Simulation summary

Crystal, Space group, System, Functional, Remark, Result
YNb3Fe8, P3m1, "neutral Nb vacancy (next to 12 Fe, 1 Nb and 3 Y), 36-atom cell", DFT-r2SCAN, -, DOS near EF (about ±0.4 eV) 0.865 states/eV per atom; spin polarization P close to the Fermi level -1.74 %; total spin magnetic moment of the cell 47.01 μ_B; largest atomic spin magnetic moment 2.616 μ_B
Cu2CoSiO5, C2/m, "In substituting for Co, 1 in 4", DFT-r2SCAN, -, total spin magnetic moment of the cell 16 μ_B; largest atomic spin magnetic moment 2.652 μ_B
TiAlN2, R-3m, "(11-20) surface, 8.7 Å film", DFT-r2SCAN, -, electron work function 3.83 eV
KAlSiO₄, "I-4, no. 82", "substitutional germanium impurity at the aluminum site, substituted fraction x = 1/4", mBEEF, -, total spin magnetic moment of the cell 1 μ_B; largest atomic spin magnetic moment 0.343 μ_B
HfTaSe₂Te₂, "C2/m, no. 12", "two-dimensional crystal, thickness of 2 layers", r²SCAN+D3(BJ), -, average nearest-neighbour interatomic distance 2.681 angstrom; distance between the outermost atomic planes 9.797 angstrom; average interlayer spacing 6.286 angstrom
MoW₅Fe₂S₈, "P1, no. 1", -, DFT-PBEsol, -, DOS near EF (about ±0.4 eV) 0.494 states/eV per atom; spin polarization P close to the Fermi level -16.83 %; largest atomic spin magnetic moment 2.778 μ_B; ΔH_mix relative to Mo₃FeS₄ (P-1) and W₃FeS₄ (P-1) -3.364 meV/atom
Zr₄TiCrN₆, "P3m1, no. 156", -, DFT-r2SCAN, -, DOS near EF (about ±0.4 eV) 0.301 states/eV per atom; spin polarization P close to the Fermi level -11.06 %; largest atomic spin magnetic moment 2.378 μ_B
RuCuZn₂, "R-3m, no. 166", -, DFT-PBEsol, -, lowest Γ-point phonon frequency excluding acoustic modes (imaginary reported as negative) 81.97 cm-1
Rb₄KH₅(11-20) surface, "R-3m, no. 166", d_slab = 6.2 Å, DFT-HSE06, -, valence band maximum below the vacuum level 3.76 eV
Pt₂AuSn₆, "P-31m, no. 162", -, SevenNet-l3i5 (machine-learned potential), -, lowest Γ-point phonon frequency excluding acoustic modes (imaginary reported as negative) 39.03 cm-1
Ba2IrPt3Ge4, P-4m2, "Sr substituting for Ba, 1 in 8", PET-OMAD-S (machine-learned potential), -, substitutional energy -0.27 eV
RbK₂Bi, "P-6m2, no. 187", -, DFT-PBEsol, -, "elastic stiffness c44 4.34 GPa; Poisson's ratio νH in the Hill approximation 0.279; speed of sound (longitudinal, polycrystalline) 2.369 km s⁻¹; polycrystalline transverse sound velocity 1.312 km s⁻¹; Debye temperature from elastic wave velocities 121.5 K"
NbRu₂Fe(110) surface, "P4/mmm, no. 123", d_slab = 11.0 Å, mBEEF, -, net magnetization 1.05 μB per atom
Y₂Hf₂N₃(010) surface, "C2/m, no. 12", d_slab = 8.4 Å, HISS, doubtful: it includes the strain energy of another functional's geometry, surface energy σ 1.96 J m-2
Cd₅SSe₄(100) surface, "I-4, no. 82", d_slab = 9.5 Å, DFT-HSE06, -, average nearest-neighbour interatomic distance 2.515 angstrom; height difference between the highest and lowest nuclei in the film 9.423 angstrom; shortest interatomic distance 2.366 angstrom
La₃NbO₇, "C222₁, no. 20", "substitutional hafnium impurity at the niobium site, substituted fraction x = 1/4", DFT-PBEsol, -, substitutional energy 0.34 eV
Zr₄AuSnC₂, "P-6m2, no. 187", "neutral vacant zirconium site (site 2 of 2), 32-atom supercell", r²SCAN+SOC, -, DOS near EF (about ±0.4 eV) 0.467 states/eV per atom
Cu2SnS2Se, Cmc21, "(110) surface, 5.8 Å film", DFT-r2SCAN, -, EA 4.40 eV
MnFe₂ZnN, "P4/mmm, no. 123", "substitutional cobalt impurity at the iron site, substituted fraction x = 1/12", DFT-PBEsol, -, DOS near EF (about ±0.4 eV) 0.868 states/eV per atom; spin polarization P close to the Fermi level -14.97 %; total spin magnetic moment of the cell 22.75 μ_B; largest atomic spin magnetic moment 1.356 μ_B
SbTe, "P-3m1, no. 164", "substitutional bismuth impurity at the antimony site (site 1 of 3), substituted fraction x = 1/24", optB88-vdW, doubtful: it includes the strain energy of another functional's geometry, substitutional energy -0.26 eV
PdRh₂S₄, "I4₁/amd, no. 141", -, DFT (LDA), -, DOS near EF (about ±0.4 eV) 0.605 states/eV per atom
Ca₃Ga₄Si₂, -, "(110) slab, around 8 Å in thickness, indices relative to the ordered structure's axes, outermost Ca exchanged for Li", DFT-HSE06, -, calculated band gap 0.00 eV
CdSiP2, I-42d, "Pd substituting for Cd, 1 in 10", DFT-HSE06, -, cell length a 5.698 angstrom; lattice parameter c 10.31 angstrom; ⟨d⟩ from the doped site to its 4 NNs 2.386 angstrom; ΔV/V (per-atom volumes) -1.545 %
Cs₂NaInH₆, "Fm-3m, no. 225", -, DFT-r2SCAN, -, cell length a 8.855 angstrom
Mg₃MnO₄(100) surface, "I4/mmm, no. 139", d_slab = 10.6 Å, DFT-PBEsol, not the ground state, surface energy σ 0.87 J m-2
epsilon-Fe, -, "ruthenium at a substitutional site, substituted fraction x = 1/36", DFT-r2SCAN, doubtful, total spin magnetic moment of the cell 90.11 μ_B
Pt₅AuZn₂, "Pbam, no. 55", "neutral zinc on the platinum site (site 3 of 3), 32-atom supercell", DFT-r2SCAN, -, DOS near EF (about ±0.4 eV) 0.653 states/eV per atom
AgSbSe3, C2/m, "neutral Se-on-Ag antisite, 30-atom cell", DFT-HSE06, -, DOS near EF (about ±0.4 eV) 0.348 states/eV per atom
Ag₂HfCl₆, "P-31m, no. 162", -, mTASK, doubtful, hole effective mass (harmonic mean over directions) 2.400 mₑ
Mg₂Hg₃Zn₂Te₇, "P1, no. 1", "substitutional gallium impurity at the zinc site (site 1 of 2), substituted fraction x = 1/4", r²SCAN+D3(BJ)-ATM, -, substitutional energy 1.04 eV
MgLaPd, P-62m, "(10-10) surface, 6.6 Å film", HISS, -, electron work function 2.71 eV
pyrochlore La₂Ir₂O₇, -, "substitutional sulfur impurity at the oxygen site (next to 4 La), substituted fraction x = 1/28", SevenNet-l3i5 (machine-learned potential), -, substitutional energy 6.39 eV